DFT results

Formula  Case  Method  Remark  Result
4-atom Zn nanocluster on the Si(100)-(2×1) surface whose dimer atoms are each terminated by one H  lowest-energy 3D or upright configuration  r2SCAN+rVV10  -  shortest Zn-Zn distance within the cluster 2.60 Å; shortest distance to a surface H atom 2.62 Å; net Bader charge on the cluster 0.32 e; net Hirshfeld spin moment on the cluster 0.0 μB; adhesion energy against the free cluster frozen in this shape (positive if bound) 1.24 eV
5-atom Zn cluster on bare distorted cubic TaN(100)  most stable isomer lying flat on the surface  GGA-PBEsol  a soft, vacancy-free slab, unlike the real crystal  shortest Zn-Zn distance within the cluster 2.49 Å; shortest distance to a surface N atom 2.18 Å; net Bader charge on the cluster -0.33 e; net Hirshfeld spin moment on the cluster 0.0 μB; adhesion energy against the free cluster frozen in this shape (positive if bound) 4.74 eV
a 4-atom Zn cluster on Ir(111)  lowest heaped or upright form  r2SCAN+rVV10  -  shortest Zn-Zn distance within the cluster 2.46 Å; shortest distance to a surface Ir atom 2.49 Å; net Bader charge on the cluster 1.08 e; net Hirshfeld spin moment on the cluster 0.0 μB; adhesion energy against the free cluster frozen in this shape (positive if bound) 6.56 eV